First-principles data

PBE gives RbP₂BiSe₆ [No. 4] an average Rb-site bond length (8 nearest neighbors) of 3.717 Å.